Task: estimate the MACE-MPA-0 (machine-learned potential) result for Ag2CaSnCl6 [No. 146].
Answer: B_0 32 GPa

Q: What does GFN1-xTB (tight binding) give for Ag2ZnCl4 [No. 121]?
A: The B_0 is 17 GPa.

Task: estimate the PET-OMat-S+D3(BJ) (machine-learned potential) result for CuTlI4 [I-4].
Answer: B_0 14 GPa

Task: estimate the PBEsol result for ordered In0.25Ga0.5Al0.25Sb0.75As0.25 [No. 1].
Answer: B_0 53 GPa

Q: What does PET-OMat-S (machine-learned potential) give for MgScIrSn [F-43m]?
A: The B_0 is 116 GPa.

Task: estimate the PET-OMAD-S (machine-learned potential) result for Zr2CN4 [No. 164].
Answer: B_0 166 GPa

Q: What does PBEsol give for Na2TlPSe4 [I-42m]?
A: The B_0 is 23 GPa.

Q: What does PBEsol give for CsBaAs [No. 129]?
A: The B_0 is 18 GPa.

Task: estimate the PET-OMat-S (machine-learned potential) result for ZrAu2Al [P63/mmc].
Answer: B_0 133 GPa

Task: estimate the EAM (force field) result for Zr4Ta4AgAu3 [No. 107] (remark: doubtful: it relaxed to a cell whose proportions differ from the given one's by over 8%).
Answer: B_0 140 GPa

Q: What does HSEsol give for PdSi2 [No. 140]?
A: The B_0 is 160 GPa.

Task: estimate the r2SCAN result for Ti4TaV3Mn2 [No. 38].
Answer: B_0 159 GPa

Task: estimate the MACE-MPA-0+D3(BJ) (machine-learned potential) result for ordered Mg2Si0.5Ge0.5O4 [No. 216].
Answer: B_0 164 GPa

Q: What does HSE06 give for ordered MgSe0.4Te0.6 [No. 119]?
A: The B_0 is 41 GPa.

Q: What does PBEsol give for CsRb3AuBr3 [Amm2]?
A: The B_0 is 13 GPa.

Q: What does PET-OMat-S (machine-learned potential) give for MnV3P2 [No. 107]?
A: The B_0 is 158 GPa.